DFT results

ReO3-type CaHfF6 by r²SCAN → volume 19 Å3/atom
Ag1 Cu1 Lu2 Pb2 in P3m1, (10-12) surface by r²SCAN (remark: on the Cu side of (10−12), nearest to Cu) → r2SCAN final-state (FS) energy of CH4 split into neighbouring adsorbates -0.81 eV
Al1 Cu1 Ge1 Se4 in I-4, (100) surface by r²SCAN+rVV10 → ionization energy (IE) calculated with a semilocal XC functional 6.07 eV, semilocal electron affinity χ = E_vac − EC 4.71 eV
MnFeP4 in P2/m by r²SCAN → theoretical density 5.01 g/cm³, density of states at the Fermi energy 0.30 per eV per atom
MoS2: monolayer MoS2 with 1 H added and 3 Mo removed, structure 227b28 by our DFT code (PBEsol) → E − E_start -2.62 eV
C1 Li1 Sc1 in P4/nmm by r²SCAN → magnetic moment per atom 0.0 μB/atom
As2 O7 Si1 in P63/m by r²SCAN → ε∞ (r2SCAN) 2.90
BAs grown at 880 °C (anion share 1) with Be at a doping level of 10^19 cm⁻³ by VASP (PBEsol with hybrid band edges) → log₁₀ of the hole density in cm⁻³ 19.00, common logarithm of the solubility per cubic centimeter 19.17, supersaturation in energy terms -0.0796 eV
Ba2 Be1 I2 Pt2 in I4/mmm by r²SCAN → theoretical density 7.14 g/cm³, energy relative to competing phases 122 meV/atom, atomization energy per atom 4.36 eV/atom, density of states at the Fermi energy 0.10 per eV per atom
Sc3CdO in Pm-3m, (111) surface by r²SCAN → surface energy per unit area 1.5 J/m2
dilute solid solution of niobium in copper held at 550 °C and −0.8 GPa by our DFT code (LDA) (remark: positive pressure is hydrostatic tension) → binding energy of the vacancy–solute complex 0.193 eV, impurity relaxation volume 8.28 Å3, effective attempt frequency 5.53 THz, decimal logarithm of the solute diffusion coefficient in square centimetres per second -14.18
Ni8 P1 Pa2 in Amm2, (010) surface by RPBE → dissociative adsorption barrier of gas-phase N2 (RPBE) 0.06 eV, activation barrier Ea for N2(ads) dissociation calculated with the RPBE functional 0.20 eV, ΔE_ads of undissociated N2 at the RPBE level -1.20 eV, final-state energy EFS for N2 dissociation (adjacent fragments, RPBE) -2.14 eV
3-fold coordinated fluorine atom in a 2 nm HfO2 dielectric (1.07 nm SiO2 underlayer, +0.4 V dipole) by HSE06 trap levels in multiphonon rate equations with Poisson's equation → log10 threshold voltage drift (mV) -0.923
Si: the Si(001) surface with 3 Cl, 1 P and 1 Si added, structure ba2dfd by r²SCAN → E − E_start -2.26 eV
surface with H–Si(O)(O)–O–Si–OH dimers at an applied strain of +0.5% by r²SCAN ΔSCF with a full core hole → right-atom Si 2p BE shift 1.75 eV
Ca1 Ge1 N1 Ru2 in Cmcm, (112) surface by RPBE → activation barrier Ea for N2(ads) dissociation calculated with the RPBE functional 2.24 eV, dissociative adsorption barrier of gas-phase N2 (RPBE) 1.86 eV, final-state energy EFS for N2 dissociation (adjacent fragments, RPBE) 0.83 eV, ETS for N2 dissociation in RPBE 1.86 eV, ΔE_ads of undissociated N2 at the RPBE level -0.38 eV